Computed values

- YSc2P2S (space group #71): GGA-PBEsol shear modulus μ 68 GPa, E-modulus 165 GPa
- LiMoRuIn (space group #216): r2SCAN+rVV10 shear modulus μ 60 GPa, E-modulus 162 GPa
- Y6MgNi2 (space group #71): r²SCAN shear modulus μ 19 GPa, E-modulus 52 GPa
- Cs2NaPd3IrTe6 (space group #166): r2SCAN+rVV10 shear modulus μ 17 GPa, E-modulus 43 GPa
- FeAlBP3O12 (space group P-6): r2SCAN+U shear modulus μ 55 GPa, E-modulus 135 GPa
- MgNb6O16 (space group #1): r²SCAN shear modulus μ 74 GPa, E-modulus 190 GPa
- LiGa2AsSe2 (space group I-4m2): r2SCAN+rVV10 shear modulus μ 25 GPa, E-modulus 65 GPa
- Be2Ga2O5 (space group Ima2): r²SCAN shear modulus μ 88 GPa, E-modulus 230 GPa
- SrWMoO7 (space group #14): r²SCAN shear modulus μ 18 GPa, E-modulus 45 GPa
- FeSn2SbO8 (space group #3): r2SCAN+U shear modulus μ 94 GPa, E-modulus 244 GPa
- Bi4As4O11S (space group #7): r2SCAN+D4 shear modulus μ 26 GPa, E-modulus 62 GPa
- SrCoRhO4 (space group #62): r²SCAN shear modulus μ 100 GPa, E-modulus 256 GPa
- TlNbO2Cl2 (space group #38): r2SCAN+rVV10 shear modulus μ 20 GPa, E-modulus 54 GPa
- Cs4Ti3SiB4O16 (space group #121): r²SCAN shear modulus μ 62 GPa, E-modulus 161 GPa
- KSnSb (space group #186): r²SCAN shear modulus μ 12 GPa, E-modulus 31 GPa
- Ba4GaAl5MoO16 (space group #119): GGA-PBEsol shear modulus μ 41 GPa, E-modulus 107 GPa
- copper(II) pyrovanadate (Cu2V2O7) (space group #2): r2SCAN+U shear modulus μ 40 GPa, E-modulus 103 GPa
- Sc4MgB4ON2 (space group #164): r²SCAN shear modulus μ 144 GPa, E-modulus 343 GPa
- Mg3CdPo4 (space group Pmn21): r2SCAN+rVV10 shear modulus μ 10 GPa, E-modulus 28 GPa
- NbIrSn (space group F-43m): r²SCAN shear modulus μ 78 GPa, E-modulus 206 GPa
- BaCa(O2)2 (space group #2): r²SCAN shear modulus μ 37 GPa, E-modulus 96 GPa
- Y2Zn15Ga2 (space group R-3m): r²SCAN shear modulus μ 63 GPa, E-modulus 154 GPa
- Li5Cu(PO4)2 (space group #11): r2SCAN+U shear modulus μ 42 GPa, E-modulus 107 GPa
- CdAsP (space group #33): r2SCAN+rVV10 shear modulus μ 26 GPa, E-modulus 67 GPa
- TlPbCuSiO4 (space group #4): r2SCAN+U shear modulus μ 13 GPa, E-modulus 33 GPa
- La4MgPd (space group #216): GGA-PBEsol shear modulus μ 17 GPa, E-modulus 46 GPa
- TiCo4Be3 (space group #123): r²SCAN shear modulus μ 126 GPa, E-modulus 315 GPa
- ThFe2P2 (space group #154): r²SCAN shear modulus μ 71 GPa, E-modulus 183 GPa
- TlPaO3 (space group #221): r²SCAN shear modulus μ 61 GPa, E-modulus 161 GPa
- CrVO4-type InPO4 (space group Cmcm): r²SCAN shear modulus μ 58 GPa, E-modulus 146 GPa
- Rh3Bi2S2 (space group #166): r²SCAN shear modulus μ 38 GPa, E-modulus 103 GPa
- Rb2HfO3 (space group Cmc21): r²SCAN shear modulus μ 11 GPa, E-modulus 31 GPa